Simulation summary

With ωB97M-V//ωB97X-D3(BJ), we obtain for the reaction ScH$_{2}$(OH)(g) + e⁻ → ScH$_{2}$⁺(g) + OH⁻(g) + e⁻ (remark: not checked against measurements; a ground state's spin is unsure) a thermochemical threshold at 0 K of 10.55 eV.
Calculations on monoclinic P21/c ZrO$_{2}$ doped with 6.25% Si on the cation sites (clamped to the polar phase's (111) plane at 0% biaxial strain, in its own lowest orientation, one quasi-random Zr30Si2O64 cell) with r²SCAN+rVV10 (remark: the monoclinic phase is strongly distorted) yield an average Bader charge of Si of 3.29 e, an average Bader charge of Zr of 2.69 e and an average Bader charge of O of -1.36 e.
Calculations on niobium segregated at the Mo(110)∥N-terminated wz-AlN(000$\bar{1}$) coincidence interface (one solute atom per 0.84 nm², matched at 6:5 surface cells, rotated by 19.5°, AlN strained by 1.4% and -0.6%) with RPBE (remark: not checked against measurements; an idealized interface, with no sites tried inside the AlN) yield a lowest segregation energy, referenced to a substitutional site in bulk Mo (negative values favour segregation) of -0.37 eV.
Calculations on SiHCl$_{3}$* dissociation to SiHCl$_{2}$* + Cl* on Si-terminated IrSi(011) (cell axes ordered b < a < c) with rev-vdW-DF2 (remark: not checked against measurements) yield a ΔE$_{rxn}$ (species adsorbed separately) of -1.78 eV.